Crystal & Space group & Case & Functional & Remark & Result \\
\hline
Sn$_{2}$SiGeO$_{8}$ & No. 1 & - & revPBE & - & mean atomic volume 19.4 A^3/atom \\
CoCuAl & I4mm & (100) surface, 7.2 Å film & r²SCAN & - & density of states within about 0.2 eV of the Fermi energy 0.864 states/eV per atom \\
Al$_{3}$N$_{2}$P & No. 156 & scandium at the aluminum position (site 3 of 6), 1 of 18 replaced & LAK & doubtful: it includes the strain energy of another functional's geometry & ΔE$_{sub}$ -1.44 eV \\
PtPdGeSi & No. 26 & (010) face, 12.2 Å thick film & MS2 & doubtful: it includes the strain energy of another functional's geometry & surface energy σ 1.82 J/m2 \\
Hf$_{2}$Sn$_{2}$Se$_{5}$S$_{3}$ & - & ultrathin sheet & HSE & doubtful: it includes the strain energy of another functional's geometry & mixing enthalpy ΔH$_{mix}$ with respect to HfSnSe$_{4}$ and HfSnS$_{4}$ in the same 2D structure -2.132 meV per atom \\
B1 LiCl & - & (110) face, 14.3 Å thick film & LAK & - & EA 1.33 eV \\
Fe$_{3}$CoNi$_{2}$ & No. 47 & (110) face, 4.1 Å thick film & GGA-PBE & - & average distance from each atom to its closest neighbor 2.373 Å; z$_{max}$ − z$_{min}$ of the slab's atomic positions 2.330 Å; shortest nearest-neighbor distance 2.353 Å \\
CoNiSi$_{4}$ & No. 59 & neutral cobalt vacancy, calculated in a cell of 24 atoms & GGA-PBEsol & - & density of states within about 0.4 eV of the Fermi energy 0.229 states/eV per atom \\
ordered Ga$_{0.6}$Al$_{0.4}$P & No. 8 & neutral phosphorus vacancy (site 2 of 5), vs. pure elements, 30 atoms/cell & PET-OMat-S (machine-learned potential) & - & energy of formation 3.85 eV \\
Mn$_{3}$Sn & No. 194 & - & MACE-MPA-0 (machine-learned potential) & - & mean atomic volume 13.9 A^3/atom \\
NbMoS$_{2}$Se$_{2}$ & No. 156 & neutral sulfur vacancy (next to 3 Mo), vs. pure elements, 24 atoms/cell & optB88-vdW & doubtful: it includes the strain energy of another functional's geometry & energy of formation 3.53 eV \\
PbGe & No. 156 & antimony at the lead position (site 1 of 3), 1 of 12 replaced & optB88-vdW & doubtful: it includes the strain energy of another functional's geometry & ΔE$_{sub}$ 0.54 eV \\
HfTaSe$_{3}$Te & No. 6 & sulfur at the selenium position (site 4 of 6), 1 of 12 replaced & PBE+D3(BJ) & - & ΔE$_{sub}$ -0.55 eV \\
Zr & - & slab cut parallel to the (10$\bar{1}$1) plane, ca. 10 Å thick, outermost zirconium exchanged for hafnium & revPBE & - & density of states within about 0.2 eV of the Fermi energy 1.423 states/eV per atom \\
NbSe$_{2}$ & - & ultrathin sheet & GGA-PBEsol & - & a 3.418 Å; thickness d from the bottommost to the topmost atom 3.348 Å \\
WMoS3Se & P3m1 & - & PBE+D3(BJ) & - & a 3.183 Å; lattice parameter c 12.26 Å \\